| Compound | Space group | System | Theory | Remark | Result |
|---|---|---|---|---|---|
| HfBe5 | P6/mmm | r2SCAN structure | r²SCAN + spin-orbit coupling + Boltzmann transport with a constant mean free path | the same calculation in r2SCAN missed its lab check | ordinary low-field Hall coefficient R_H for B ∥ a at 295 K (negative for electrons) 5.03 ×10⁻¹⁰ m³/C; ordinary weak-field Hall coefficient at 295 K with the field along the c axis (negative for electron-like carriers) 6.47 ×10⁻¹⁰ m³/C; low-field ordinary Hall constant at 295 K, averaged over field directions (positive if hole-like) 5.51 ×10⁻¹⁰ m³/C |
| orthorhombic Au1 Ca1 Cd1 | Pnma | r²SCAN geometry, b < a < c setting | GGA-PBEsol | - | ballistic-limit conductance per cross-sectional area, current crossing the (111) plane 0.481 ×10¹⁵ S/m² |
| silicon-doped Hf0.5Zr0.5O2 in the polar Pca2_1 phase, Si on 6.25% of cation sites | - | -3% biaxially strained (001) film, disorder represented by a single Hf15Zr15Si2O64 SQS, concerted polarization flip via Pbcm as the oxygens pass between cations from one side of their plane to the other | r²SCAN+rVV10 | - | average anion displacement relative to the cations 0.742 Å; effective charge per anion over the polarisation reversal path -1.99 e |
| gas-phase reaction CH3CH2SH + Si(OH)3(Si(OH)3) → SiH(OH)3 + Si(OH)3(SCH2CH3) | - | second reactant: a molecular model of an oxygen vacancy, which is an Si-Si bond; surface modeled: silica | PBE0-D3(BJ)//ωB97X-D3(BJ) | not checked against measurements | enthalpy barrier at 298 K with respect to the free reactants on the singlet potential energy surface 154.4 kJ/mol |
| gas-phase ion-pair formation e⁻ + AlCl2(NHMe) → AlCl2⁻ + NHMe⁺ (rearranged) + e⁻ | - | - | PBE0-D3(BJ)//ωB97X-D3(BJ) | not checked against measurements | thermodynamic threshold (T = 0 K) 7.91 eV |
| pristine β-Si3N4(0001) | - | surface N atom (bonded to 2 Si, and to In of the adsorbate; 0.2 Å below the adsorbate-free surface's top heavy atom) beside intact adsorbed InMe3, adsorbed at an areal density of 0.67/nm² | PBEsol ΔSCF on r²SCAN+rVV10 geometries | its lab check passed, but had no case like this; the surface is metastable, as it has a lower form; partly dissociated, with a bond stretched by over 18%; at best metastable, as a reacted form is lower | N 1s BE (vs. E_vac of the adsorbate-free surface, one-point calibration to experiment) 402.97 eV; XPS chemical shift of N 1s from the substrate component 0.16 eV |
| gas-phase dissociative electron attachment e⁻ + CF3CF2CH3 → CF3CF2CH2⁻ (much stretched) + H | - | parent molecule: 1,1,1,2,2-pentafluoropropane | ωB97M-V//ωB97X-D3(BJ) | not checked against measurements | thermodynamic threshold (T = 0 K) 2.73 eV |
| gas-phase dissociation W(CO)5(NCMe)⁺ → W(CO)5 + MeCN⁺ | - | NCMe: acetonitrile | ωB97M-V//ωB97X-D3(BJ) | not checked against measurements; far from the other functionals | energy change on dissociation at 0 K 6.38 eV |
| reaction MoCp(CO)2* → MoCp(CO)* + CO* on Mo(110) | - | - | rev-vdW-DF2 | this method puts whole depositions too far uphill; close to its periodic image, so may depend on the cell's size | ΔE of reaction with adsorbates at infinite separation 0.77 eV |
| wurtzite GaN | P63mc | Sb on Ga's site, charge +2, atom: N with 1 Sb at 1.99 Å and 3 Ga at 2.01 to 2.02 Å, 2.0 Å from the defect | r²SCAN | - | N Bader charge q (ground state) -1.57 e; change in N Bader charge relative to the perfect crystal 0.04 e |
| gaseous WOCl4(NCMe)⁺ | - | doublet, cation of: (acetonitrile)tetrachlorooxotungsten | ωB97X-D3(BJ) | - | W-O internuclear distance 1.659 Å; shortest centre–ligand W–Cl bond distance 2.217 Å; longest W–Cl distance from the central atom to a ligand 2.408 Å; W-N internuclear distance 2.350 Å; Cl-W-Cl bond angle (min.) 63 °; largest angle subtended at W by two Cl atoms 152 ° |
| zinc-blende ZnS(110), with one H2S for each top Zn, a third of them split into SH and H | - | Cl atom (in Cl3Hf; bonded to Hf; one of 3 alike) of the adsorbed product of the step S-H* + HfCl4 → S-HfCl3* + HCl, adsorbed at an areal density of 0.82/nm² | r²SCAN on r²SCAN+rVV10 geometries | the surface is metastable, as it has a lower form; the product may have lower forms | ground-state QTAIM charge of Cl -0.61 e; Bader charge of Cl with the core hole (hole charge included) 0.07 e; ΔN_Bader of the adsorbate (core-hole state minus ground state, overestimates charge transfer) 0.24 |
| gas-phase reaction La(OEt)3 + NH3 → La(NH2)(OEt)2 + EtOH | - | - | transition-state theory on r²SCAN-D4//PBE0-D3(BJ) | not checked against measurements; the saddle lies below the separated products; the reactants first form a complex; the barrier from the reactants' complex may be much higher | lg(k′/s⁻¹) at 200 °C and 100 Pa coreactant partial pressure, pseudo-first-order -1.6; lg(k′/s⁻¹) at 300 °C and 100 Pa coreactant partial pressure, pseudo-first-order 0.2; lg(k′/s⁻¹) at 400 °C and 100 Pa coreactant partial pressure, pseudo-first-order 1.4 |
| the gas-phase reaction Ti(SiMe3)4 → Ti(SiMe3)3 + SiMe3 | - | - | r²SCAN-D4//PBE0-D3(BJ) | not checked against measurements | BDE at 298 K 188.4 kJ/mol |
| gas-phase reaction SiH3CH3 → SiHCH3 + H2 | - | - | CCSD(T)//PBE0-D3(BJ) | not checked against measurements | ΔH_298K of reaction 234.8 kJ/mol |
| cubic Ga1 Ni3 | Pm-3m | (111) APB, R = 1/2[1-10], after in-plane sliding away from the ideal structure | r²SCAN | rough | normal displacement across the fault (positive for expansion) -0.01 Å |
| gas-phase dissociation HfF2(NMe2)⁻ → HfF2 + NMe2⁻ | - | - | ωB97M-V//ωB97X-D3(BJ) | not checked against measurements; the spin-orbit correction may lower a closed shell slightly too much | energy change on dissociation at 0 K 4.06 eV |
| amorphous-phase HfF4 | - | reaction Hf(CO)* + CO(g) → Hf(CO)2* at a top Hf atom (originally bonded to 6 F), in-plane supercell area: 1.39 nm2 | RPBE//r²SCAN+rVV10 | not checked against measurements; a state may be metastable; one site of one small amorphous model | reaction energy ΔE for taking up the ligand 0.61 eV |
| polar orthorhombic (Pca21) Hf0.5Zr0.5O2 with Cd on 9.38% of the cation sites and compensating vacancies on 4.69% of the O sites | - | zero stress, single Zr15Hf14Cd3O61 SQS, single domain, axis 1 ∥ long axis, axis 3 ∥ P (fluorite reference) | r²SCAN | not checked against measurements; the polar phase is strongly distorted; a more distorted form of the stress-free polar phase is lower | second-order elastic constant C44 57 GPa; second-order elastic constant C55 34 GPa; second-order elastic constant C66 71 GPa |
| gaseous TaCl3I | - | name: trichloroiodotantalum | r²SCAN-D4//ωB97X-D3(BJ) | not checked against measurements | vertical ionisation energy (VIE) 7.15 eV; adiabatic ionization energy 6.87 eV; electron affinity (adiabatic) 1.91 eV |
| cubic scandium trialuminide | Pm-3m | vacancy-mediated migration of Ge, occupying the Al lattice site, associated with a missing Al atom | r²SCAN | not checked against measurements | solute–vacancy binding energy (positive = attractive) 0.28 eV |
| In2O3 (amorphous) | - | O atom (bonded to 4 In; 3.58 Å from the defect) at an O vacancy holding one H (charge +1; as H on metal; the missing O was bonded to 3 In; nearest metals In at 1.9 Å, In at 2.0 Å, In at 2.9 Å, In at 3.6 Å and In at 3.7 Å) | r²SCAN | such values missed their lab check; a learned potential made the glass | ¹⁷O NMR quadrupolar coupling parameter C_Q -3.18 MHz; quadrupolar asymmetry parameter η_Q 0.89 |
| a-Al2O3 with a surface OH coverage of 7.2 per nm² | - | MoCl5 adsorbed on a full inhibitor layer of butylsilane (bound by SiH3(nBu) + H* → SiC4H11* + H2; 2.7 per nm²), less one molecule per cell,, 1.11 nm² periodic slab model | transition-state theory on rev-vdW-DF2//r²SCAN+rVV10 | not checked against measurements; one patch of a glass that a learned potential made; the slab has a lower form; with estimated vibrations | Arrhenius E_des for intact molecular desorption at 400 °C 1.07 eV; lg(k_des/s⁻¹), molecular desorption, T = 250 °C 7.8; lg(k_des/s⁻¹), molecular desorption, T = 400 °C 10.1; lg(k_des/s⁻¹), molecular desorption, T = 550 °C 11.6 |
| anatase TiO2 with 1 Hf for Ti in 8 formula units | - | (001) film at 0% biaxial strain, space group P-42m | HSE06 on r²SCAN+rVV10 geometries | not checked against measurements | calculated band gap E_g 3.7 eV |
| orthorhombic Ca1 Cd1 Pt1 | Pnma | r²SCAN geometry, b < a < c setting | LAK + Boltzmann transport with a constant mean free path | not checked against measurements | orbital contribution to the transverse MR ratio (3-axis avg., B·λ = 100 T·nm) 2.9 %; orbital contribution to the transverse MR ratio (3-axis avg., B·λ = 1000 T·nm) 52 %; ordinary (orbital) longitudinal magnetoresistance averaged over three axes at a field–mean-free-path product of 100 T nm 1.4 %; ordinary (orbital) longitudinal magnetoresistance averaged over three axes at a field–mean-free-path product of 1000 T nm 20 % |
| near-interfacial V_O defect with one H atom added, a-HfO2 on a-In2O3 | - | a-In2O3 side of interface 1, d = 6.5 Å | HISS | one site in one model; one charge is only metastable; the glass itself may hold the carrier; the passivant doesn't stay bonded at the defect; a nearby site is lower; a lower state of another sort isn't counted; its depth differs with its charge; the same calculation in HSE06 missed its lab check | thermodynamic charge-state transition energy (+3/+1) measured from the valence band top of amorphous In2O3 3.35 eV |
| gaseous Cu(acac)(OH2) | - | name: (acetylacetonato)(aqua)copper | B2GP-PLYP-D3(BJ)//ωB97X-D3(BJ) | not checked against measurements; the double hybrid and the other functionals disagree | vertical ionisation energy (VIE) 8.14 eV |
| aqueous ligand substitution [HfCl(OH)3(H2O)2] + H⁺ + Cl⁻ → [HfCl2(OH)2(H2O)2] + H2O | - | - | ωB97M-V/SMD//B3LYP-D4 with 12 explicit outer waters plus a DLPNO-CCSD(T) correction found without them | not checked against measurements, and ωB97M-V/SMD's mean absolute error on binding constants is 1.8 log units | log K value for the reaction at 25 °C 0.9 |
| amorphous InGaZnO4 of low density (4.75 g/cm³) | - | O atom (bonded to 1 Ga and 2 Zn; 3.59 Å from the defect) at interstitial H (charge +1; as a hydroxyl; nearest metals Zn at 2.4 Å, In at 2.5 Å, Zn at 2.8 Å, Zn at 2.9 Å and Ga at 3.2 Å) | LAK on r²SCAN geometries | such values missed their lab check; a learned potential made the glass; includes a lasting rearrangement of the glass | ¹⁷O NMR quadrupolar coupling parameter C_Q 4.75 MHz |
| single adatom of Mo on Ru(0001) with one quarter of its top-layer sites taken by Al | - | - | RPBE | not checked against measurements; the added element's arrangement is assumed | lowest hopping diffusion barrier 1.270 eV |
| gaseous Cl2 | - | name: chlorine | ωB97M-V//ωB97X-D3(BJ) | - | Cl-centred 3p character of the orbital holding the additional electron in the structurally relaxed anion 98 %; root-mean-square (RMS) radius of the orbital occupied by the extra electron in the geometry-optimized anion 1.7 Å |
| acid ionization [TaF2(OH)3(H2O)](aq) ⇌ H⁺(aq) + [TaF2(OH)4]⁻(aq) | - | - | r²SCAN-D4/SMD//B3LYP-D4 with no outer waters and a literature proton hydration energy | the same calculation in ωB97M-V/SMD missed its lab check; the method's mean absolute error on like measurements is 4.0 log units | −log K_a at 25 °C 3.5 |